First-principles data

Within r2SCAN+rVV10, RbOCN (Ima2) is found to have a volume of 17.5 Å³/atom. Rb2NaY(BO3)2 (P-3m1) was studied in DFT-HSE06 (remark: without LO-TO splitting), where its highest zone-center phonon equals 1200 cm-1. Tl<sub>4</sub>GeO<sub>4</sub> (I-4) was studied in DFT-r2SCAN, where its hole mass in the heaviest direction equals 1.76 mₑ, its holes' distance to the next band at their edge equals 0.70 eV, its electrons' least distance to the next band, among the states near their edge equals 0.57 eV, its holes' least distance to the next band, among the states near their edge equals 0.44 eV, its distance from the electrons' edge to the other spin's equals 0.00 eV and its distance from the holes' edge to the other spin's equals 0.00 eV. Within r2SCAN, for the best-conducting or the mean polarisation, CaPt2Zn2 (I4/mmm) is found to have an energy of the lowest plasmon for the best-conducting or the mean polarisation of 6.89 eV. Within r2SCAN+rVV10, KScSeS (R-3m) is found to have a density of 3.35 g/cm³, an energy above competing phases of 6 meV/atom and a cohesive energy of 4.70 eV/atom. Pb<sub>4</sub>Cs<sub>4</sub>Cl<sub>3</sub>F<sub>9</sub> (P4mm) was studied in DFT-r2SCAN, where its magnetic moment equals 0.00 μB/atom. Within r2SCAN+rVV10, BaAu2Po2 (Imm2) is found to have a formation energy of -0.55 eV/atom. Ca<sub>5</sub>As<sub>6</sub>P<sub>2</sub> (C2/m) was studied in DFT-r2SCAN (remark: without LO-TO splitting), where its highest zone-center phonon equals 388 cm-1. Within strained cells' levels (r2SCAN, without spin-orbit coupling), spinel ZnGa2O4 (Fd-3m) (temperature: 300, bands: hse06, carriers: holes, doping: 19) is found to have a holes' deformation potential of 0.8 eV. Within DFT-HSE06, MoLiO<sub>3</sub>F (P2<sub>1</sub>/m) (remark: without LO-TO splitting) is found to have a highest zone-center phonon of 1055 cm-1. Within DFT-r2SCAN, Cr<sub>2</sub>BaAs<sub>2</sub> (I4/mmm) is found to have a volume of 22.6 Å³/atom. Within linear response in PBEsol, BaCuGe (P-6m2) is found to have an electron-phonon coupling λ of 0.60.